Computed values

InSiSe3 (P-31m), (0001) surface | r2SCAN+rVV10 | EA (semi-local DFT): 4.83 eV | depth of the valence band maximum below the vacuum level in semilocal DFT: 6.08 eV